Simulation summary

When La2NiPdZn (space group Imm2) is calculated with HSE12s, the calculated energy band gap is 0.0 eV.

We ran PET-MAD-S 1.6 (machine-learned potential) on ordered Al₀.₅In₀.₅S (space group R3̄m) (remark: without LO-TO splitting) and found that its maximum zone-center phonon frequency (no LO-TO splitting) is 403 1/cm.

We ran r2SCAN+rVV10 on Sn₃Ti₂Se₇Te₃ (space group P3m1) and found that its enthalpy of formation is -0.6 eV/atom.

We ran rev-vdW-DF2 on Sc₂CF₂ (space group R3̄m) (+1.5% shear deformation between [112̄0] and [0001]) and found that its energy relative to the unstrained structure is 0.100 meV atom⁻¹ and its shearing stress is 0.140 GPa.

We ran r2SCAN+D3(BJ) on C₅H₆N₂O₅ (space group P1̄) (remark: doubtful: the cell isn't fully relaxed) and found that its enthalpy of formation is -0.7 eV/atom.

When NaFeCr₂O₈ (space group C2/m) is calculated with HSE06, the net spin moment is 0.4 μB per atom.

When Cu2Sb2O2SSe (space group P4mm) is calculated with r2SCAN+D4 (remark: doubtful: it includes the strain energy of another functional's geometry), the enthalpy of formation is -0.7 eV/atom.

When Co3PtN (space group P-4m2) is calculated with MACE-MPA-0 (machine-learned potential) (remark: not the ground state), the B0 is 243 GPa.